{"formula": "zircon-type HfSiO4", "case": "Va(Si) center, charge 0, spin 1, about C1 symmetry, nucleus: O with 1 Si at 1.63 Å and 2 Hf at 2.15 to 2.23 Å, 3.28 Å from the atom with the most spin", "xc": "DD-PBE0 on HSE06 geometries", "remark": "a lower, rearranged state exists; the state is in doubt", "isotropic ¹⁷O HFCC [MHz]": -1.58, "anisotropic part b of the ¹⁷O hyperfine interaction (A∥ = a_iso + 2b) [MHz]": -1.29, "integrated spin magnetization in the atom's Voronoi volume [electrons]": 0.012}
{"formula": "α-quartz SiO2", "sg": "P3221", "case": "Pb on Si's site, charge +1, spin 1/2, about C1 symmetry, nucleus: O with 1 Si at 1.70 Å and 1 Pb at 2.21 Å, with the most spin", "xc": "r2SCAN on HSE06 geometries", "remark": "HSE06, which gave the structure, may spread the hole too far; in a test radical the isotropic part was over 25% off the all-electron value", "isotropic ¹⁷O HFCC [MHz]": -75.4, "anisotropic part b of the ¹⁷O hyperfine interaction (A∥ = a_iso + 2b) [MHz]": -101}